DFT results

When monoclinic Cl8MnPm2 in C2/m is calculated with r2SCAN+U+rVV10, the Mn–Cl nearest-neighbor distance is 2.55 Å and the Pm–Cl nearest-neighbor distance is 2.70 Å. When CsK3Cd2Pb2 in Pm is calculated with r2SCAN, the Cd–Pb nearest-neighbor distance is 2.85 Å, the K–Pb nearest-neighbor distance is 3.74 Å, the Cs–Pb nearest-neighbor distance is 3.88 Å and the dNN(K–K) is 3.91 Å.